Computed values

| formula | space group | case | method | result |
|---|---|---|---|---|
| tetragonal Hf₂Ru | P4/mmm, tetragonal | - | DFT (r2SCAN) | density of states within about 0.2 eV of the Fermi level 0.655 states/eV per atom |
| NbRuIrCo | Pmmm | at 4.5 GPa | DFT (r2SCAN) | volume 14 Å³/atom |